Computed values

formula  system  method  remark  pre-reactive complex energy relative to the separated reactants (free molecule and empty glass) [eV]
amorphous TiSi$_{2}$O$_{6}$ network  reaction Si-O + NH3 → Si-NH2 + H-O of one molecule with one Si-O bond, for one 1.66 Å Si–O bond chosen for a low-energy transition state, attacked Si bonded to 4 O, leaving O bonded to 1 Si and 1 Ti with a bond angle of 142°  r²SCAN+rVV10  not checked against measurements; a learned potential made the glass; other bonds change too; the search is unsure in glasses with a metal; counted from a lower form of the glass  -0.20
amorphous La2Si2O7  reaction Si-O + HCl → Si-Cl + H-O of one molecule with one Si-O bond, at one 1.69 Å bond picked as typical, with the attacked Si bonded to 4 O, and the leaving O to 2 Si and 1 La at angles of 90° and 135° to the bond  r²SCAN on r²SCAN+rVV10 geometries  not checked against measurements; a learned potential made the glass; other bonds change too; the search is unsure in glasses with a metal; includes a lasting rearrangement of the glass  3.51
amorphous organosilicate dielectric (SiCOH) containing one -CH3 group per silicon atom (simulated as Si$_{22}$C$_{22}$O$_{33}$H$_{66}$)  reaction Si-O + H2S → Si-SH + H-O of one molecule with one Si-O bond, one site selected for low final-state energy, d(Si–O) = 1.65 Å, ∠Si–O–Si = 128°, attacked Si with 3 O and 1 C neighbors, leaving O with 2 Si  PBE0-D3(BJ) on r²SCAN+rVV10 geometries  not checked against measurements; the glass is a bond-switching model  -0.24
amorphous GeSe network  reaction Ge-Se + NH3 → Ge-NH2 + H-Se of one molecule with one Ge-Se bond, single site chosen for a low-energy product: bond length 2.51 Å, Ge under attack with 3 Se neighbors, departing Se with 2 Ge neighbors and a bond angle of 101°  PBE0-D3(BJ) on r²SCAN+rVV10 geometries  not checked against measurements; a learned potential made the glass  0.21